MACE-MPA-0 (machine-learned potential) predicts that tetragonal LaAs$_2$O$_4$Br in P4/mmm has a formation energy of -1.73 eV/atom.
PET-OMat-S (machine-learned potential) gives monoclinic InGa$_2$Al$_2$N$_5$ (indium gallium aluminum nitride) in Cm a formation energy of -0.75 eV/atom.
r²SCAN predicts that orthorhombic Ti$_2$CdN (titanium cadmium nitride) in Cmcm has a formation energy of -1.07 eV/atom.
LDA gives tetragonal Au-Ni compound Au$_5$Ni in P4/mmm a formation energy of 0.02 eV/atom.
PET-OMAD-S (machine-learned potential) predicts that orthorhombic Cd$_2$Be$_2$SeTe$_3$ in Fmm2 has a formation energy of -0.38 eV/atom.
HSE gives trigonal SiGe$_2$ in P$\bar{3}$m1 (remark: doubtful: it includes the strain energy of another functional's geometry) a formation energy of 0.01 eV/atom.
GGA-PBEsol predicts that triclinic Sn$_2$Ag$_4$S$_2$Te$_3$Se in P1 has a formation energy of -0.13 eV/atom.
r²SCAN predicts that LiHfPdAl in F-43m has a formation energy of -0.65 eV/atom.
r²SCAN predicts that Sr2IrRhIn4 in Amm2 has a formation energy of -0.56 eV/atom.
PET-OMat-S (machine-learned potential) gives LaAg4 in I4/mmm a formation energy of -0.20 eV/atom.
SevenNet-l3i5 (machine-learned potential) gives Mg2Si2P3Sb in C2 a formation energy of -0.31 eV/atom.
LDA gives rhombohedral LiFePb$_2$O$_6$ (lithium iron lead oxide) in R3 a formation energy of -1.58 eV/atom.
HSE gives cubic Mg-Ir-In compound MgIr$_2$In in Fm$\bar{3}$m (remark: doubtful: it includes the strain energy of another functional's geometry) a formation energy of -0.43 eV/atom.
mBEEF predicts that Zr3VN4 in Pmm2 (remark: doubtful: it includes the strain energy of another functional's geometry) has a formation energy of -1.54 eV/atom.
rev-vdW-DF2 gives monoclinic PtTeBr$_2$ in P2$_1$/m a formation energy of -0.47 eV/atom.
GGA-PBEsol gives tetragonal MnZnSi (manganese zinc silicide) in P4/nmm (remark: not the ground state) a formation energy of -0.17 eV/atom.